DFT results

With evGW0@r2SCAN, we obtain for C14H12N2S4 in No. 2 (at 2 GPa) a calculated smallest direct gap of 2.496 eV.

With GAM, we obtain for InGa4N4Sb in Cm (remark: doubtful) a density of states within about 0.2 eV of the Fermi level of 0.164 states/eV per atom.